Simulation summary

compound	symmetry	case	functional	result
Ga2 In1 P3	I-4m2, tetragonal	+1.2% isotropic strain within the (001) plane	DFT (r2SCAN)	unit-cell parameter a 3.997 Å; c 16.71 Å; ρ 4.319 g/cm3; nearest-neighbor distance averaged over all atoms 2.412 Å; shortest center-to-vertex distance in the In coordination polyhedron 2.530 Å; d_max from In to its first coordination shell 2.530 Å
Ca2 Hg1 Te4 Zn1	R3m, rhombohedral	-	hybrid DFT (HSE06)	calculated bandgap 1.30 eV